DFT (r2SCAN) run on In2GeS (I-42d) finished: atomic volume = 27.8 Å³ per atom